Simulation summary

Crystal; Case; Theory; Remark; Result
Si dangling bond (backed by two N and one O) with added O near the interface of Si2N2O on Si(001); a-Si2N2O side of interface 2, d = 3.4 Å; DFT-HSE06; "one site in one model; the site was built around H, so may be tight; a lower structure may be missing; the passivant also bonds to other atoms; not checked against measurements"; "binding energy with respect to atomic O (positive = exothermic binding), q = -1 → -1 7.77 eV; O binding energy with respect to the isolated atom, Fermi energy at the valence-band edge of Si (positive if binding is favourable) 4.52 eV; binding energy referenced to a single O atom in vacuum (Fermi level midway between the Si VBM and CBM, positive for exothermic binding) 5.65 eV; binding energy E_b with respect to a free O atom (E_F at the Si CBM, E_b > 0 if bound) 6.78 eV"
ordinary As-As bond with an additional oxygen atom close to the interface between an Al2O3 overlayer and As-terminated In0.5Ga0.5As(001); 1.2 Å into the In0.5Ga0.5As from its upper (001) interface with Al2O3, arsenic-terminated (interface 1); HISS; "one site in one model; the passivant doesn't stay bonded at the defect; the defect moves or rebonds away from this site; not checked against measurements"; "O binding energy relative to the gas-phase atom (positive when bound, E_F midway between the VBM and CBM of In0.5Ga0.5As) 5.13 eV; energy gain on capture of a neutral O atom from vacuum (Fermi level at the In0.5Ga0.5As conduction-band minimum, positive if exothermic) 5.97 eV"